crystal; space group; theory; electron effective mass [electron masses]
trigonal Ca₂CN₂F₂; P3̄m1, no. 164; r²SCAN; 0.67
monoclinic SrBa₂B₂S₆; C2/m, no. 12; r²SCAN+rVV10; 0.82
monoclinic InZnYTe₃; P2₁/m, no. 11; r²SCAN+rVV10; 0.26
monoclinic PtPrF₇; P2₁/c, no. 14; r²SCAN; 12.00
CaBiSbO6; P-31c; r²SCAN; 0.49
monoclinic TiPu₂Tl₃S₆; C2/m, no. 12; r²SCAN; 6.00
monoclinic GaFeLa₂O₆; P2₁/c, no. 14; r²SCAN+U; 11.00
monoclinic UCr₂Na₂S₆; C2/m, no. 12; r²SCAN; 1.20